First-principles data

[r²SCAN] hexagonal intermetallic YCo₃Zn₂ in P6/mmm, wavelength: 633, thickness: 10: lowest principal plasma energy = 3.43 eV, second-largest principal plasma energy ħω_p as a fraction of the largest = 0.58, optical reflectivity at a wavelength of 633 nm = 57 %, −ε′/ε″ (633 nm) = 0.19, CIELAB lightness = 80, a* (redness/greenness) = 0.00
[r²SCAN] monoclinic hafnium osmium rhodium phosphide (Hf₂OsRhP₂) in P2₁/m, wavelength: 633, thickness: 10: lowest principal plasma energy = 2.04 eV, optical reflectivity at a wavelength of 633 nm = 52 %, −ε′/ε″ (633 nm) = 0.00, CIELAB lightness = 76, a* (redness/greenness) = 1, CIELAB b* = 1